Ta (P42/mnm), Ni(i) migration
functional: PBEsol on r2SCAN geometries
remark: the same calculation in r2SCAN missed its lab check; a lower path may be missing
maximum saddle-point energy along the path, referenced to the guest atom on a substitutional site: 2.86 eV